Formula  Case  Theory  Remark  Result
hydroxylated α-Al2O3(1-102), with 4.1 terminal OH and 4.1 bridging OH per nm², after replacing 8.2 OH per nm² by Br  1.22 nm² cell  r²SCAN+rVV10  a rebuilt layer, which a real surface needn't reach; the starting surface has a lower form  mean net atomic charge (Bader) of added Br with 2 Al neighbors -0.80 e
hydroxylated SnO<sub>2</sub>(rutile)(110), 4.7 nm⁻² terminal / 4.7 nm⁻² bridging OH, with 7.0 nm⁻² OH → Br  A = 1.29 nm² per surface cell  r²SCAN+rVV10  sensitive to the slab's thickness  mean net atomic charge (Bader) of added Br with 1 Sn neighbors -0.51 e; mean Br-Sn bond distance for added Br coordinated to 1 Sn 2.534 angstrom